Relaxed structures from a DFT study of B on N's site next to Si on B's site in BN (P63/mmc); at the measured lattice

They can include metastable forms, forms that only their symmetry keeps from distorting, and reference structures, such as a clean host or a free molecule. Many lattices were held, and may come from another functional. Learned potentials proposed many of the starting structures, and made any amorphous part.

A supercell with the defect (84 B, 83 N and 1 Si atoms, net moment 1 μB), relaxed in HSE06:
168
Lattice="-8.764 6.5056 -6.661 -8.764 6.5056 6.661 8.764 6.5056 -6.661" pbc="T T T"
N 0.083 11.598 -11.673
B -1.167 12.341 -11.661
N -1.19 13.767 -11.596
N -6.259 16.622 -8.361
B -6.258 9.394 -8.313
B -3.753 9.393 -8.334
B -1.248 9.393 -8.338
B 1.255 9.395 -8.323
B 3.759 9.396 -8.306
N -5.006 10.116 -8.323
N -2.501 10.116 -8.348
N 0.003 10.117 -8.33
N 2.508 10.118 -8.308
B -5.006 11.563 -8.319
B -2.501 11.562 -8.333
B 0.003 11.561 -8.328
N -6.258 12.286 -8.322
N -3.754 12.285 -8.323
N -1.249 12.285 -8.328
B -6.259 13.732 -8.34
B -3.754 13.731 -8.31
B -1.249 13.73 -8.31
N -5.007 14.454 -8.317
N -2.502 14.453 -8.302
B -5.007 15.9 -8.323
B -9.735 15.759 -5.916
B -9.948 14.32 -5.23
B -8.591 16.662 -5.234
N -1.213 9.389 -5.057
N -3.701 5.056 -4.978
N -1.211 5.053 -5.003
N 1.282 5.052 -4.976
N 6.298 5.191 -5.019
B -4.947 5.784 -4.964
B -2.457 5.779 -5.007
B 0.035 5.777 -5.004
B 2.531 5.778 -4.965
N -4.951 7.228 -4.992
N -2.458 7.223 -5.034
N 0.036 7.22 -5.026
N 2.534 7.222 -4.977
B -3.705 7.949 -5.026
B -1.212 7.945 -5.042
B 1.283 7.942 -5.011
B -6.197 7.954 -4.968
N -6.201 9.394 -4.977
N -3.708 9.393 -5.038
N 1.282 9.384 -5.021
N 3.78 9.394 -4.961
B -4.955 10.117 -5.005
B -2.46 10.114 -5.048
B 0.034 10.109 -5.039
B 2.527 10.106 -4.99
N -4.956 11.56 -4.99
N -2.462 11.558 -5.041
N 0.032 11.553 -5.034
B -3.709 12.283 -5.008
B -1.215 12.279 -5.032
N -3.708 13.726 -4.984
N -1.216 13.723 -5.011
B -2.461 14.45 -4.994
N -6.19 5.066 -4.925
N 3.785 5.055 -4.948
B -7.437 5.803 -4.936
B 5.019 5.833 -4.938
N -7.447 7.244 -4.933
N 5.031 7.259 -4.915
B -8.698 7.968 -4.933
B 3.776 7.96 -4.949
B 6.303 7.961 -4.926
N -8.708 9.401 -4.93
B -9.969 10.109 -4.92
B -7.451 10.111 -4.938
N -9.972 11.541 -4.904
N -7.448 11.544 -4.906
B -8.703 12.248 -4.882
B -6.206 12.28 -4.937
N -8.694 13.675 -4.908
N -6.203 13.725 -4.917
B -7.454 14.446 -4.924
B -4.954 14.452 -4.938
N -7.403 15.905 -4.913
N -4.934 15.897 -4.915
B -6.172 16.627 -4.894
N -2.512 10.123 -1.894
N 0.004 10.119 -1.85
B -2.501 7.226 -1.778
B 0.002 7.226 -1.763
N -1.251 7.946 -1.848
N -3.754 7.95 -1.766
B -3.759 9.395 -1.817
B -1.251 9.395 -1.843
B 1.254 9.395 -1.763
B -2.504 11.568 -1.818
B 0.003 11.563 -1.78
N -1.251 12.286 -1.767
B -2.501 2.89 -1.653
B 0.002 2.889 -1.652
N -1.249 3.612 -1.654
B -6.256 5.057 -1.655
B -3.752 5.058 -1.67
B -1.249 5.058 -1.685
B 1.254 5.058 -1.665
N -7.508 5.78 -1.657
N -5.004 5.781 -1.665
N -2.501 5.781 -1.706
N 0.002 5.781 -1.698
B -7.509 7.225 -1.656
B -5.005 7.226 -1.699
N -6.257 7.949 -1.672
N 1.253 7.949 -1.735
B -6.259 9.394 -1.684
N -5.008 10.118 -1.736
B -15.022 11.562 -1.69
B -7.51 11.563 -1.654
B -5.008 11.565 -1.717
N -13.77 12.285 -1.66
N -6.258 12.286 -1.666
N -3.755 12.287 -1.735
B -13.77 13.73 -1.66
B -11.264 13.731 -1.666
B -8.762 13.731 -1.662
B -6.258 13.733 -1.657
B -3.754 13.734 -1.683
B -1.25 13.731 -1.698
N -15.022 14.453 -1.656
N -12.517 14.453 -1.669
N -10.013 14.454 -1.669
N -7.509 14.454 -1.656
N -5.005 14.455 -1.65
N -2.501 14.454 -1.67
N -3.752 3.612 -1.645
N 1.254 3.611 -1.647
N -8.761 7.947 -1.643
B -11.266 9.393 -1.636
B -8.762 9.393 -1.64
N -12.518 10.116 -1.641
N -10.014 10.116 -1.633
N -7.51 10.116 -1.649
B -12.518 11.562 -1.649
B -10.014 11.562 -1.643
N -11.266 12.285 -1.65
N -8.761 12.285 -1.647
Si -2.459 10.109 1.154
N -3.841 9.322 1.636
N -2.465 2.889 1.733
B -3.726 3.597 1.726
N -6.24 5.039 1.678
N -3.732 5.032 1.737
B -4.989 5.745 1.71
B -2.474 5.741 1.737
B -7.486 5.767 1.659
N -7.49 7.212 1.678
N -5.001 7.184 1.71
N -2.48 7.172 1.651
B -8.736 7.94 1.669
B -6.245 7.928 1.708
B -3.751 7.877 1.656
N -11.221 9.389 1.677
N -8.74 9.386 1.679
N -6.267 9.379 1.733
B -12.461 10.116 1.702
B -9.98 10.114 1.67
B -7.502 10.112 1.702
B -5.038 10.104 1.717
N -7.51 5.779 4.949
B -7.51 7.225 4.986
N -8.762 7.948 4.994
